amorphous HfO2 with 6.7 OH per nm², reaction O-H* + HfCp2Me2 → O-Hf(C5H5)2Me* + CH4 (HfCp2Me2 = bis(cyclopentadienyl)dimethylhafnium) at a full inhibitor layer of (dimethylamino)trimethylsilane (bound by SiMe3(NMe2) + H* → SiC3H9* + C2H7N; 2.5 per nm²), 1.19 nm² cell, gas at 10 Pa by transition-state theory on rev-vdW-DF2//r2SCAN+rVV10 (remark: not checked against measurements; one patch of a glass that a learned potential made; with estimated vibrations) → log10 of the net rate per site in s⁻¹, ignoring competing reactions (150 °C) -21.3, log10 of the net rate per site in s⁻¹, ignoring competing reactions (250 °C) -17.8, log10 of the net rate per site in s⁻¹, ignoring competing reactions (350 °C) -15.3
clean Cu(111), reaction [C2H5O]* + Hf(NMe2)4 → NMe2* + [C2H5O]Hf(NMe2)3 (Hf(NMe2)4 = tetrakis(dimethylamido)hafnium) at a full inhibitor layer of ethanol (bound by EtOH → C2H5O* + ½ H2; 4.7 per nm²), less one molecule per cell,, lateral cell area 1.48 nm², under 10 Pa of gas by transition-state theory on rev-vdW-DF2//r2SCAN+rVV10 (remark: not checked against measurements; from a constrained structure, not a true saddle; the top may be a constrained point on the way into the layer; with estimated vibrations) → log10 of the net rate per site in s⁻¹, ignoring competing reactions (150 °C) -6.3, log10 of the net rate per site in s⁻¹, ignoring competing reactions (250 °C) -6.1, log10 of the net rate per site in s⁻¹, ignoring competing reactions (350 °C) -6.0
amorphous SiO₂ film surface with an areal OH density of 4.1/nm², reaction O-H* + Ru(PhEt)(Et-chd) → O-Ru(PhEt)(Et-chd·H)* (Ru(PhEt)(Et-chd) = (1-ethyl-1,4-cyclohexadiene)(ethylbenzene)ruthenium) at a full inhibitor layer of bis(dimethylamino)dimethylsilane (bound by SiMe2(NMe2)2 + H* → SiC4H12N* + C2H7N; 2.1 per nm²), less one molecule per cell,, lateral cell area 1.45 nm², under 10 Pa of gas by transition-state theory on rev-vdW-DF2//r2SCAN+rVV10 (remark: not checked against measurements; a spectator ligand has slipped on or left its metal; one patch of a glass that a learned potential made; the product can fall back, so it assumes a further step that takes 1 s; the reference layer relaxed to a lower form; the slab has a lower form; with estimated vibrations) → log10 of the net rate per site in s⁻¹, ignoring competing reactions (150 °C) -19.5, log10 of the net rate per site in s⁻¹, ignoring competing reactions (250 °C) -18.9, log10 of the net rate per site in s⁻¹, ignoring competing reactions (350 °C) -18.5
amorphous Si₃N₄ with 4.3×10¹⁴ cm⁻² NH₂ and 4.3×10¹⁴ cm⁻² NH, reaction N-H* + Ru(PhEt)(Et-chd) → N-Ru(PhEt)(Et-chd·H)* (Ru(PhEt)(Et-chd) = (1-ethyl-1,4-cyclohexadiene)(ethylbenzene)ruthenium), lateral cell area 1.16 nm², under 10 Pa of gas by transition-state theory on optB88-vdW//r2SCAN+rVV10 (remark: r2SCAN+rVV10 missed its lab check on sticking probabilities; a lower path may exist; crowded by its periodic images; its edge-sharing tetrahedra may be unusually reactive; one patch of a glass that a learned potential made; the path runs on past a lower product; the product can fall back, so it assumes a further step that takes 1 s; the slab has a lower form; with estimated vibrations) → log10 of the net rate per site in s⁻¹, ignoring competing reactions (150 °C) -19.5, log10 of the net rate per site in s⁻¹, ignoring competing reactions (250 °C) -18.7, log10 of the net rate per site in s⁻¹, ignoring competing reactions (350 °C) -18.3, log10 of the net rate per site in s⁻¹, ignoring competing reactions (450 °C) -17.9
bare TiN(100), reaction Si2Cl6 → SiCl3* + SiCl3*, 1.16 nm² cell, gas at 10 Pa by transition-state theory on optB88-vdW//r2SCAN+rVV10 (remark: r2SCAN+rVV10 missed its lab check on sticking probabilities; the adsorbed molecule has a nearly broken bond; the product can fall back, so it assumes a further step that takes 1 s; with estimated vibrations) → log10 of the net rate per site in s⁻¹, ignoring competing reactions (150 °C) 0.5, log10 of the net rate per site in s⁻¹, ignoring competing reactions (250 °C) 0.3, log10 of the net rate per site in s⁻¹, ignoring competing reactions (350 °C) 0.2, log10 of the net rate per site in s⁻¹, ignoring competing reactions (450 °C) 0.2
clean Mo(110), reaction MoO2Cl2 → MoO2Cl* + Cl* at a full inhibitor layer of butylamine (bound by BuNH2 → C4H10N* + ½ H2; 5.9 per nm²), less one molecule per cell,, lateral cell area 1.54 nm², under 10 Pa of gas by transition-state theory on r2SCAN+rVV10 (remark: not checked against measurements; from a constrained structure, not a true saddle; the adsorbed precursor is ionized, so this holds only at about one per cell; the inhibitors move aside, over an unknown barrier; the rate leaves out the wait in a deeper state, so may be far too fast; the top may be a constrained point on the way into the layer; with estimated vibrations) → log10 of the net rate per site in s⁻¹, ignoring competing reactions (250 °C) -3.3, log10 of the net rate per site in s⁻¹, ignoring competing reactions (400 °C) -2.6, log10 of the net rate per site in s⁻¹, ignoring competing reactions (550 °C) -2.2
clean W(110), reaction Hf(NMe2)4 → C8H23HfN4* + H* (by C-H scission; Hf(NMe2)4 = tetrakis(dimethylamido)hafnium) at a full inhibitor layer of hexanethiol (bound by HexSH → C6H13S* + ½ H2; 6.1 per nm²), lateral cell area 1.48 nm², under 10 Pa of gas by transition-state theory on rev-vdW-DF2//r2SCAN+rVV10 (remark: not checked against measurements; from a constrained structure, not a true saddle; the final products' energy is unknown; the inhibitors move aside, over an unknown barrier; with estimated vibrations) → log10 of the net rate per site in s⁻¹, ignoring competing reactions (150 °C) -133.3, log10 of the net rate per site in s⁻¹, ignoring competing reactions (250 °C) -109.1, log10 of the net rate per site in s⁻¹, ignoring competing reactions (350 °C) -92.7
bare Ru(0001), reaction SiH(NMe2)3 → Si(NMe2)3* + H* (SiH(NMe2)3 = tris(dimethylamino)silane) at a full inhibitor layer of aniline (bound by aniline → C6H6N* + ½ H2; 1.9 per nm²), less one molecule per cell,, 1.57 nm² cell, gas at 10 Pa by transition-state theory on rev-vdW-DF2//r2SCAN+rVV10 (remark: not checked against measurements; an upper limit; with estimated vibrations) → log10 of the net rate per site in s⁻¹, ignoring competing reactions (150 °C) 4.3, log10 of the net rate per site in s⁻¹, ignoring competing reactions (250 °C) 4.3, log10 of the net rate per site in s⁻¹, ignoring competing reactions (350 °C) 4.2